First-principles data

| Crystal | System | Method | Remark | Solute segregation energy to the lowest-energy site from a substitutional site in bulk Mo (negative if bound) [eV] |
|---|---|---|---|---|
| Hf in bcc Mo at the Σ = 3 symmetric tilt boundary, GB plane (112), rotation axis [1-10] | 1 solute atom per 0.73 nm² | RPBE | the same calculation in r2SCAN missed its lab check | -0.04 |